We ran PET-OMAD-S (machine-learned potential) on Nb₂Ta in Fd3̄m and found that its Poisson's ratio ν_H in the Hill approximation is 0.402, its polycrystalline longitudinal sound velocity is 4.398 km/s, its isotropic aggregate V_S is 1.783 km/s and its Debye temperature Θ_D from the average sound velocity is 228.9 K.

We ran PET-OMAD-S+D3(BJ) (machine-learned potential) on GeMg₄O₈Si in P3m1 and found that its lowest ω_opt(Γ) (< 0 if imaginary) is 121.4 cm-1, its isotropic average of the lattice thermal conductivity tensor at room temperature is 7.713 W m⁻¹ K⁻¹, its phonon thermal conductivity perpendicular to the c-axis at room temperature is 5.872 W m⁻¹ K⁻¹, its lattice thermal conductivity parallel to c (300 K) is 11.40 W m⁻¹ K⁻¹ and its average κ_L at room temperature (isotopically pure) is 7.868 W m⁻¹ K⁻¹.